## BaLaDyMgSeS<sub>4</sub> (#36)
PBE results
remark: 4f levels left out
computed energy band gap: 1.41 eV

## Ni2ZnB (C2/m, No. 12), without spin polarization
r2SCAN results
computed energy band gap: 0.00 eV

## RbInSnI<sub>6</sub> (#74)
HSE06 results
computed energy band gap: 1.36 eV

## Mg<sub>4</sub>TiGe<sub>3</sub>O<sub>12</sub> (#1)
HSE06 results
computed energy band gap: 5.06 eV

## Al3PS3 (Pmn21)
HSE06 results
computed energy band gap: 2.63 eV

## PbSe (C2/m)
PBE results
computed energy band gap: 0.71 eV
measured: PbSe (Fm-3m): band gap = 0.28 eV (direct)

## Cs2MoO4 (Fddd)
HSE06 results
computed energy band gap: 6.09 eV

## Cs2Li2HfTe4 (C222)
DD-r2SCANH with spin-orbit coupling results
computed energy band gap: 3.18 eV

## ThSnF<sub>6</sub> (#143)
r2SCAN results
computed energy band gap: 4.69 eV

## CsTlF<sub>2</sub> (#166)
r2SCAN+rVV10 results
computed energy band gap: 3.84 eV

## Ba<sub>3</sub>Yb<sub>2</sub>O<sub>5</sub>Cl<sub>2</sub> (#139)
r2SCAN+rVV10 results
computed energy band gap: 0.86 eV

## VSCl (#164)
r2SCAN+rVV10 results
computed energy band gap: 0.29 eV